Task: estimate the optB88-vdW result for orthorhombic PdGe ((010) biaxial strain, ε = +1%).
Answer: density of electronic states g(E) within roughly 0.2 eV on either side of the Fermi level 0.299 states/eV per atom

Task: estimate the DFT-r2SCAN result for ordered Al₀.₅Ga₁.₅O₃ in R3.
Answer: formation enthalpy -2.37 eV atom⁻¹